First-principles data

Within PBE, a (001)-oriented film of Ti (titanium) (~12 Å thick) is found to have an a-axis lattice constant of 2.902 Å, a mean nearest-neighbour (NN) spacing of 2.828 Å and a vertical height h between the lowest and highest atoms of 10.10 Å.

A neutral P-on-In antisite in InGaAl2P4 (P3m1) (32-atom cell, from the pure elements) was studied in PBE (remark: doubtful: it includes the strain energy of another functional's geometry), where its defect formation energy equals 1.59 eV.

An In$_{Hf}$ center in trigonal HfTe$_2$ (hafnium ditelluride) (P-3m1) (1 out of 9) was studied in PBE+D3(BJ), where its substitution energy E$_{sub}$ equals 2.59 eV.

The (10-10) surface of trigonal Mg$_6$SeTe$_5$ (P-3m1) (10.7 Å slab) was studied in PET-MAD-S 1.6+D3(BJ) (machine-learned potential), where its surface energy γ equals 0.78 J m⁻².